GGA-PBE run on CuO [#131], +1.5% biaxial strain in the (100) plane finished: electronic DOS in a window of about ±0.2 eV centered on the Fermi energy = 0.547 states/eV per atom, average Fermi velocity = 3.029 10⁵ m/s